Simulation summary

We ran ωB97M-V/SMD//B3LYP-D4 on the cleavage of the Cd–Se bond by HF in water for the Cd(OH)(H2O)2-SeH cluster model of CdSe (3 further explicit waters, etchant at 1 mol/L, an alternative to the lowest path found, direct path with no adduct) (remark: this method missed its lab check; the metal has fewer neighbors than in many solids, so may react far more easily than its film; the metal may hold too few waters; ωB97M-V's barriers on metals are below measured ones) and found that its free energy of activation ΔG_act (25 °C, max. rise from reactants or any prior minimum) is 61.8 kJ/mol. We ran r2SCAN meta-GGA on a complex of hafnium-site strontium and hafnium-site strontium in o-HfO2 (#29) (in its lowest form at each charge) (remark: not checked against measurements) and found that its relaxation volume in charge state 0 is 27.5 Å³. When a regular Si-Si bond with added 2 F near the interface of SiO2 on relaxed Si0.5Ge0.5(001) (0.7 Å into the Si0.5Ge0.5 from interface 2) is calculated with r2SCAN meta-GGA (remark: one site in one model; one charge is only metastable; the same calculation in HSE06 missed its lab check), the (+2/0) charge transition level above the VBM of Si0.5Ge0.5 is -0.86 eV. When thermal ALD of ZrAl3 on Al-terminated D023-ZrAl3(110) from ZrCl4, then AlH3(N(CH3)3) (doses: 10 Pa for 2 s then 100 Pa for 10 s, with 5 s purges) is calculated with a mean-field microkinetic model on RPBE//rev-vdW-DF2 (worse than guessing on published processes) (remark: this model missed its lab check; some by-products' volatility is assumed; the cycles deposit an excess of the co-reactant's metal; the co-reactant alone keeps depositing its own metal), the net growth per cycle of aluminum at a deposition temperature of 100 °C is 9000 atoms/nm² and the net growth per cycle of zirconium at a deposition temperature of 100 °C is 0.00 atoms/nm².